Simulation summary

SnSi3 [P-3m1, #164], neutral antisite Si on the Sn sublattice, 32-atom host supercell, Sn-rich regime by DFT-r2SCAN (remark: doubtful: it includes the strain energy of another functional's geometry) -> formation energy E_f -0.74 eV
MgCu2-type CaAl2, neutral C in an interstitial position, 24-atom host supercell, Al-rich regime by PBEsol+D3(BJ) (remark: doubtful: it includes the strain energy of another functional's geometry) -> formation energy E_f 1.57 eV
Cd2Zn3S5 [Cm, #8], neutral S vacancy (site 1 of 5), 30-site supercell, all Δμ = 0 relative to the elemental phases by DFT-PBEsol -> formation energy E_f 2.12 eV
Hf2ZrS4Se2 [C2/m], neutral Hf interstitial, 27-atom cell, from the pure elements by PBE+D3(BJ) -> formation energy E_f -1.58 eV
In5P2AsSb2 [Cm, #8], neutral antisite Sb on the In sublattice (next to 3 P and 1 Sb), 30-site supercell, all Δμ = 0 relative to the elemental phases by DFT-PBEsol -> formation energy E_f 1.52 eV
Ga2PSb [P-4m2, #115], neutral antisite P on the Sb sublattice, 32-atom supercell at +1% equibiaxial strain parallel to (001), pure elements as reservoirs by revPBE (remark: doubtful: it includes the strain energy of another functional's geometry) -> formation energy E_f -0.92 eV
ScAlN2 [P3m1], neutral Sc vacancy, 36-atom cell, from the pure elements by BLYP (remark: doubtful: it includes the strain energy of another functional's geometry) -> formation energy E_f 9.32 eV
NbWAl10 [P312, #149], neutral antisite Nb on the Al sublattice (site 1 of 5), 36-site supercell, all Δμ = 0 relative to the elemental phases by PET-OMAD-S (machine-learned potential) -> formation energy E_f -0.54 eV
KO3Br [R3m, #160], neutral K vacancy, 45-site supercell, all Δμ = 0 relative to the elemental phases by DFT-PBE -> formation energy E_f 5.12 eV
Ti2CN [R-3m], neutral Ti vacancy (next to 3 C and 3 N), 32-atom cell, from the pure elements by RPBE (remark: doubtful: it includes the strain energy of another functional's geometry) -> formation energy E_f 5.41 eV
MgCdZn2S4 [Amm2, #38], neutral S vacancy (next to 2 Mg and 2 Zn), 32-site supercell, all Δμ = 0 relative to the elemental phases by optB88-vdW (remark: doubtful: it includes the strain energy of another functional's geometry) -> formation energy E_f 4.44 eV
Hf3WAl2C2 [P3m1, #156], neutral native W interstitial, 32-site supercell, all Δμ = 0 relative to the elemental phases by DFT (LDA) (remark: doubtful: it includes the strain energy of another functional's geometry) -> formation energy E_f 1.68 eV
Ti2TaAl5 [P4/mmm, #123], neutral antisite Al on the Ta sublattice, 32-site supercell, all Δμ = 0 relative to the elemental phases by DFT-PBEsol -> formation energy E_f -0.05 eV
HfZrTi2N4 [Pmmm, #47], neutral Hf vacancy, 32-site supercell, all Δμ = 0 relative to the elemental phases by DFT-PBEsol -> formation energy E_f 4.13 eV
Co2PtNi3Si6 [Pm], neutral Ni vacancy (site 2 of 3), 24-atom cell, from the pure elements by DFT-PBE -> formation energy E_f 1.75 eV
Ti2OSSe [P-6m2], neutral Ti vacancy (3-fold site), 30-atom cell, from the pure elements by PET-OMAD-S (machine-learned potential) (remark: doubtful: it includes the strain energy of another functional's geometry) -> formation energy E_f 2.14 eV
NbWS2Se2 [P-6m2], neutral W vacancy, 24-atom cell, from the pure elements by DFT-r2SCAN (remark: doubtful: it includes the strain energy of another functional's geometry) -> formation energy E_f 6.09 eV
GeSi4 [Cm, #8], neutral native Si interstitial, 30-atom host supercell, Si-rich regime by WC (remark: doubtful: it includes the strain energy of another functional's geometry) -> formation energy E_f 3.43 eV
In3Ga2PAs4 [Cm, #8], neutral native In interstitial, 30-site supercell, all Δμ = 0 relative to the elemental phases by DFT-PBE (remark: doubtful: it includes the strain energy of another functional's geometry) -> formation energy E_f 3.18 eV
Zr4C3N [Pm-3m], neutral C-on-N antisite, 32-atom cell, from the pure elements by MACE-MPA-0 (machine-learned potential) -> formation energy E_f 2.03 eV
WMoC2 [Pmm2], neutral C interstitial, 32-atom cell, from the pure elements by r2SCAN+SOC (remark: doubtful: it includes the strain energy of another functional's geometry) -> formation energy E_f 4.73 eV
B32 LiGa, neutral antisite Ga on the Li sublattice, 32-atom host supercell, Li-rich regime by MS2 -> formation energy E_f 1.72 eV
GeSb2Se2Te2, neutral Ge vacancy in a sheet, 28-site supercell, all Δμ = 0 relative to the elemental phases by rVV10 -> formation energy E_f 1.06 eV
SnSi4Ge5 [Imm2, #44], neutral antisite Sn on the Si sublattice (site 1 of 4), 30-site supercell, all Δμ = 0 relative to the elemental phases by DFT (LDA) (remark: doubtful: it includes the strain energy of another functional's geometry) -> formation energy E_f 0.07 eV
SnC [R3m, #160], neutral Cu in an interstitial position, 32-atom host supercell, C-rich regime by DFT-PBEsol -> formation energy E_f 2.33 eV
Ru4Ge3Si [R3, #146], neutral Si vacancy, 32-site supercell, all Δμ = 0 relative to the elemental phases by DFT-PBEsol -> formation energy E_f 3.23 eV
CaZrPt6B [P4mm, #99], neutral B vacancy, 36-site supercell, all Δμ = 0 relative to the elemental phases by DFT-PBEsol -> formation energy E_f 1.24 eV
HfSSe [P2/m, #10], neutral native Hf interstitial, 24-site supercell, all Δμ = 0 relative to the elemental phases by PET-OMat-S+D3(BJ) (machine-learned potential) -> formation energy E_f -1.12 eV
defect chalcopyrite HgIn2Te4 [I-4], neutral H interstitial, 35-atom cell, from the pure elements by DFT-r2SCAN (remark: doubtful: it includes the strain energy of another functional's geometry) -> formation energy E_f 1.72 eV
InScO3 [P63/mmc], neutral O vacancy (4-fold site), 30-atom cell, from the pure elements by DFT-PBE (remark: doubtful: it includes the strain energy of another functional's geometry) -> formation energy E_f 4.42 eV
InGa2As3 [P3m1], neutral Ga-on-As antisite (next to 3 Ga and 1 In), 24-atom cell, from the pure elements by PET-OMat-S (machine-learned potential) -> formation energy E_f 1.64 eV
Ba2TiPbO6 [P4mm, #99], neutral F in an interstitial position, 30-site supercell, all Δμ = 0 relative to the elemental phases by SevenNet-l3i5 (machine-learned potential) -> formation energy E_f -0.79 eV